When LaPt4B (P6/mmm) is calculated with r²SCAN, the states at the Fermi level per eV per atom of its element (La 5d) is 0.37, the states at the Fermi level per eV per atom of its element (La 4f) is 0.047, the states at the Fermi level per eV per atom of its element (Pt 5d) is 0.17 and the states at the Fermi level per eV per atom of its element (B 2p) is 0.18.
We ran r²SCAN on Zr₄Pd₇Ga₆ (No. 229) and found that its states at the Fermi level per eV per atom of its element (Zr 4d) is 1.12, its states at the Fermi level per eV per atom of its element (Pd 4d) is 0.34, its states at the Fermi level per eV per atom of its element (Ga 4s) is 0.058 and its states at the Fermi level per eV per atom of its element (Ga 4p) is 0.21.
We ran r²SCAN+rVV10 on KAg₂Br₄ (No. 15) and found that its states at the Fermi level per eV per atom of its element (Ag 4d) is 0.72 and its states at the Fermi level per eV per atom of its element (Br 4p) is 0.81.
We ran r²SCAN on CaLaInGa (No. 216) and found that its states at the Fermi level per eV per atom of its element (Ga 4p) is 0.52.